First-principles data

C16H18NO3P (P-1)
functional: r2SCAN+rVV10 shifted to the HSE06 gap
onset of direct absorption at 1 per μm: 5.13 eV
calculated onset above band gap: 0.01 eV
onset of direct absorption at 10 per μm: 5.30 eV
direct absorption at 589 nm: 0.00 per μm
efficiency of an ideal solar cell 0.5 μm thick by direct absorption: 0.0 %

Rb2Co(SO4)2·6H2O (P21/c)
functional: r2SCAN+U shifted to the HSE06 gap
onset of direct absorption at 1 per μm: 6.11 eV
calculated onset above band gap: 0.98 eV
onset of direct absorption at 10 per μm: 8.60 eV
direct absorption at 589 nm: 0.00 per μm
efficiency of an ideal solar cell 0.5 μm thick by direct absorption: 0.0 %